Formula	Symmetry	Functional	V/N [A^3/atom]
Ti8SrS16	#164	r2SCAN+rVV10	20.9